Calculated properties

- Be3 Se4 Zn1 in P-43m, No. 215, Zn-site Al (AlZn), in the growth limit that most favours this defect: r2SCAN with HSE06 band edges E_form (E_F at midgap) 0.16 eV